AlMgSc3 (space group #63); r2SCAN+rVV10; energy relative to the most stable decomposition products: 23 meV atom⁻¹; DOS at E_F: 0.83 per eV per atom
InBiS3 (space group #36); r2SCAN+rVV10; net magnetic moment μ: 0.00 μ_B/atom
Sr2Ir3O8 (space group C2/m); DFT-r2SCAN; Wulff shape elongation: 1.18; flatness of the minimum-surface-energy crystal shape: 1.18; Wulff area ratio A_{hkl}/A_total for the dominant form: 30 %; mean specific surface energy of the Wulff polyhedron: 1.00 J/m2; formation energy at a particle size of 5 nm: -1.496 eV/atom; Wulff shape sphericity Ψ: 0.92
La8Zn7C8Bi (space group Cm); DFT-r2SCAN; K_0: 66 GPa